Computed values

Calculations on polar orthorhombic (Pca21) Hf0.5Zr0.5O2 with Mg on 3.12% of the cation sites and compensating vacancies on 1.56% of the O sites ((111) film at +1% biaxial strain, one quasi-random Zr16Hf15MgO63 cell, uniform polarization reversal through the tetragonal structure) with DFT-PBEsol (remark: the same calculation in r2SCAN+rVV10 missed its lab check; the tetragonal structure is distorted; real films switch at far lower fields) yield a forward intrinsic coercive field (maximum-slope estimate from the switching path) of 11.1 MV/cm and a backward-switching intrinsic Ec, from the steepest gradient of the energy–polarization path of 10.5 MV/cm.
Calculations on Pca2₁ Hf0.5Zr0.5O2 with 6.25% Ce on the cation sites ((001) thin film, in-plane biaxial strain -3%, one Hf15Zr15Ce2O64 quasirandom supercell, homogeneous ferroelectric switching with the path passing through the tetragonal polymorph) with DFT-r2SCAN (remark: the same calculation in r2SCAN+rVV10 missed its lab check; real films switch at far lower fields) yield a forward intrinsic coercive field (maximum-slope estimate from the switching path) of 13.1 MV/cm and a backward-switching intrinsic Ec, from the steepest gradient of the energy–polarization path of 12.7 MV/cm.
With DFT (LDA), we obtain for Y-doped wurtzite Al0.75Sc0.25N with Y on 8.33% of cation sites (biaxially strained (-1%) (0001) film, single Al32Sc12Y4N48 SQS, coherent polarization reversal through the layered hexagonal phase) (remark: the same calculation in r2SCAN+rVV10 missed its lab check; real films switch at far lower fields) a forward intrinsic coercive field (maximum-slope estimate from the switching path) of 27.0 MV/cm and a backward-switching intrinsic Ec, from the steepest gradient of the energy–polarization path of 25.8 MV/cm.
Calculations on polar orthorhombic (Pca21) ZrO2 ((001) film at +1% biaxial strain, uniform polarization reversal with the polar and spacer layers swapping roles) with DFT (LDA) (remark: the same calculation in r2SCAN+rVV10 missed its lab check; real films switch at far lower fields) yield a forward intrinsic coercive field (maximum-slope estimate from the switching path) of 11.1 MV/cm and a backward-switching intrinsic Ec, from the steepest gradient of the energy–polarization path of 10.9 MV/cm.
Calculations on Dy-substituted polar orthorhombic HfO2 with Dy on 6.25% of cation sites and 1.56% of the O sites vacant to compensate it (zero external stress, single Hf30Dy2O63 SQS cell, concerted ferroelectric switching via tetragonal geometry) with DFT (LDA) (remark: the same calculation in r2SCAN+rVV10 missed its lab check; the tetragonal structure is distorted; real films switch at far lower fields) yield a forward intrinsic coercive field (maximum-slope estimate from the switching path) of 16.7 MV/cm and a backward-switching intrinsic Ec, from the steepest gradient of the energy–polarization path of 12.0 MV/cm.
Calculations on wurtzite AlN with Ca on 8.33% of the cation sites and Si on 8.33% of the cation sites ((0001) film at +1% biaxial strain, one quasi-random Al40Ca4Si4N48 cell, uniform polarization reversal through the layered hexagonal structure) with r²SCAN+rVV10 (remark: this method missed its lab check; real films switch at far lower fields) yield a forward intrinsic coercive field (maximum-slope estimate from the switching path) of 37.1 MV/cm and a backward-switching intrinsic Ec, from the steepest gradient of the energy–polarization path of 37.6 MV/cm.
Calculations on polar orthorhombic (Pca21) HfO2 with Mg on 3.12% of the cation sites and compensating vacancies on 1.56% of the O sites ((111) film at -2% biaxial strain, one quasi-random Hf31MgO63 cell, uniform polarization reversal through the tetragonal structure) with DFT-r2SCAN (remark: the same calculation in r2SCAN+rVV10 missed its lab check; real films switch at far lower fields) yield a forward intrinsic coercive field (maximum-slope estimate from the switching path) of 13.5 MV/cm and a backward-switching intrinsic Ec, from the steepest gradient of the energy–polarization path of 10.7 MV/cm.
With DFT-r2SCAN, we obtain for Y,F-codoped polar orthorhombic ZrO2 (Pca2₁) with Y on 12.5% of cation sites and F on 6.25% of anion sites (zero stress, single Zr28Y4O60F4 SQS cell, homogeneous polarization switching with polar and spacer layers interchanged) (remark: the same calculation in r2SCAN+rVV10 missed its lab check; real films switch at far lower fields) a forward intrinsic coercive field (maximum-slope estimate from the switching path) of 10.4 MV/cm and a backward-switching intrinsic Ec, from the steepest gradient of the energy–polarization path of 4.8 MV/cm.
Calculations on polar orthorhombic (Pca21) Hf0.5Zr0.5O2 with Al on 12.5% of the cation sites, Ce on 6.25% of the cation sites and compensating vacancies on 3.12% of the O sites (stress-free, one quasi-random Hf13Zr13Al4Ce2O62 cell, uniform polarization reversal with oxygen crossing the cation planes, through Pbcm) with DFT-PBEsol (remark: the same calculation in r2SCAN+rVV10 missed its lab check; real films switch at far lower fields) yield a forward intrinsic coercive field (maximum-slope estimate from the switching path) of 17.2 MV/cm and a backward-switching intrinsic Ec, from the steepest gradient of the energy–polarization path of 17.2 MV/cm.
With r²SCAN+rVV10, we obtain for orthorhombic Pca2_1 Hf0.5Zr0.5O2 doped with Sn on 6.25% of the cation sites, with uncompensated vacancies on 1.56% of the O sites (zero external stress, single Hf15Zr15Sn2O63 SQS cell, concerted ferroelectric switching via tetragonal geometry) (remark: this method missed its lab check; real films switch at far lower fields) a forward intrinsic coercive field (maximum-slope estimate from the switching path) of 11.1 MV/cm and a backward-switching intrinsic Ec, from the steepest gradient of the energy–polarization path of 8.3 MV/cm.
Calculations on Pca2₁ ZrO2 with 6.25% Ge on the cation sites ((111) epitaxial film, biaxial strain of +1%, alloy modelled by one Zr30Ge2O64 SQS, spatially uniform switching where the spacer layers turn polar and the polar layers turn into spacers) with DFT (LDA) (remark: the same calculation in r2SCAN+rVV10 missed its lab check; real films switch at far lower fields) yield a forward intrinsic coercive field (maximum-slope estimate from the switching path) of 5.8 MV/cm and a backward-switching intrinsic Ec, from the steepest gradient of the energy–polarization path of 5.8 MV/cm.
Calculations on Pca2₁ Hf0.5Zr0.5O2 with 6.25% Sn on the cation sites (zero external stress, single Hf15Zr15Sn2O64 SQS cell, concerted ferroelectric switching via tetragonal geometry) with DFT-PBEsol (remark: the same calculation in r2SCAN+rVV10 missed its lab check; real films switch at far lower fields) yield a forward intrinsic coercive field (maximum-slope estimate from the switching path) of 13.4 MV/cm and a backward-switching intrinsic Ec, from the steepest gradient of the energy–polarization path of 13.8 MV/cm.